When C2H6O6Zn (P21/c) is calculated with r2SCAN+rVV10, the elastic constant (C11) is 55.1 GPa, the elastic constant (C12) is 23.8 GPa, the elastic constant (C13) is 28.0 GPa, the elastic constant (C22) is 38.0 GPa, the elastic constant (C23) is 24.8 GPa and the elastic constant (C33) is 46.0 GPa.

We ran r2SCAN+rVV10 on Cs<sub>2</sub>MgS<sub>2</sub> (Ibam) and found that its mean Bader basin volume (Cs) is 38.8 Å³, its mean Bader basin volume (Mg) is 6.1 Å³ and its mean Bader basin volume (S) is 40.0 Å³.

When YPtSn4 (Cmcm) is calculated with DFT-r2SCAN, the mean Bader charge (Y) is 1.60 e, the mean Bader charge (Pt) is -1.26 e and the mean Bader charge (Sn) is -0.08 e.

When ZrTi4Rh5 (P4/mmm) is calculated with DFT-r2SCAN, the states at the Fermi level is 0.96 per eV per atom.

When Y<sub>2</sub>Co<sub>17</sub>H<sub>3</sub> (R-3m) is calculated with DFT-r2SCAN, the magnetisation is 1.32 T and the spin polarisation at Fermi level is -65 %.

When K<sub>3</sub>Cu<sub>2</sub>RhF<sub>9</sub> (P-3m1) is calculated with DFT-r2SCAN, the volume is 13.5 Å³ per atom.

When Ag<sub>3</sub>Au<sub>4</sub>Zn<sub>2</sub> (C2/m) is calculated with DFT-r2SCAN, the volume is 16.7 Å³ per atom.

We ran r2SCAN+rVV10 on BaYAlS4 (P21/m) and found that its hole mass (along b) is 0.35 m_e, its hole mass (at 16° from [101]) is 4.2 m_e and its hole mass (along [10−1]) is 6.4 m_e.

We ran r2SCAN+U on ZnNiTe<sub>3</sub>O<sub>8</sub> (C2) and found that its elastic constant (C11) is 92.8 GPa, its elastic constant (C12) is 33.8 GPa, its elastic constant (C13) is 40.0 GPa, its elastic constant (C22) is 112 GPa, its elastic constant (C23) is 23.6 GPa and its elastic constant (C33) is 99.9 GPa.

When NaBiSeS (R3m) is calculated with r2SCAN+rVV10, the elastic constant (C11) is 91.4 GPa, the elastic constant (C12) is 26.5 GPa, the elastic constant (C13) is 26.4 GPa, the elastic constant (C33) is 59.9 GPa, the elastic constant (C44) is 27.8 GPa and the elastic constant (C14) is 9.1 GPa.

When ScPaTe<sub>4</sub> (C2/m) is calculated with DFT-HSE06, the computed band gap is 1.43 eV.

When Tl<sub>3</sub>CeSb<sub>3</sub>Se<sub>8</sub> (R-3m) is calculated with r2SCAN+rVV10, the energy of formation is -0.66 eV per atom.

When MoSAt (F-43m) is calculated with r2SCAN+rVV10, the volume is 24.8 Å³ per atom.

When Y2Cu3AuAl4 (P-4m2) is calculated with DFT-r2SCAN (remark: metallic, and in good metals electrons carry most of the heat), the bulk over shear modulus is 2.22, the longitudinal sound speed is 5.11 km/s, the transverse sound speed is 2.71 km/s, the mean sound speed is 3.03 km/s, the Debye temperature is 346 K and the minimum lattice thermal conductivity is 0.86 W/(m K).

When MgPt<sub>6</sub>Ge (P4/mmm) is calculated with DFT-r2SCAN, the permittivity at 633 nm (ε1) is 5.2 and the permittivity at 633 nm (ε2) is 36.

When Bi<sub>2</sub>InTaO<sub>7</sub> (Imma) is calculated with DFT-r2SCAN, the nearest neighbours (Ta–O) is 1.96 Å, the nearest neighbours (In–O) is 2.15 Å and the nearest neighbours (Bi–O) is 2.27 Å.